Computed values

* the gas-phase dissociative electron attachment e⁻ + TiCl2(OH)2 → TiCl2(OH) + OH⁻: CCSD(T)//ωB97X-D3(BJ) (remark: not checked against measurements; some of this molecule's thresholds have a large triples correction) thermochemical threshold at 0 K 2.73 eV
* an isolated pair of neutral Ge and Re atoms, lowest electronic state found, positive if the Re end is positive: scalar-relativistic r2SCAN dipole moment at a separation of 0.8 Å 0.73 D, dipole moment at a separation of 0.9 Å 0.63 D, dipole moment at a separation of 1 Å 0.53 D, dipole moment at a separation of 1.1 Å 0.47 D, dipole moment at a separation of 1.2 Å 0.51 D, dipole moment at a separation of 1.3 Å -0.69 D
* amorphous In-Ga-Zn oxide (In:Ga:Zn = 1:3:2), H atom (neighbours Zn at 1.60 Å (which has 4 O); nearest O at 2.52 and 2.56 Å) with the most spin in its sphere at interstitial H (charge 0; as H on metal; nearest metals Zn at 1.6 Å, Ga at 2.5 Å, Zn at 2.8 Å, Ga at 3.0 Å and In at 3.2 Å): r2SCAN (remark: a learned potential made the glass; the structure isn't a minimum in HSE06; this form is never the stable one in HSE06) Fermi contact term of the ¹H hyperfine interaction 801 MHz, ¹H hyperfine coupling tensor principal component (smallest in magnitude) 800 MHz, intermediate-magnitude principal value of the ¹H hyperfine tensor 801 MHz, principal hyperfine parameter Aii of ¹H (largest in magnitude) 803 MHz
* cleavage of iodine from surface-bound MoOI, with MoO and I both staying adsorbed, on tetragonal MoSi2(112) terminated by silicon: rev-vdW-DF2 breaking Mo-I bond distance at the TS 3.35 Å, imaginary frequency of the transition state (magnitude, rigid slab) 21 cm⁻¹, Q_ads^TS (Bader, net) -1.12 e, ZPE(TS) − ZPE(reactant state) -0.01 eV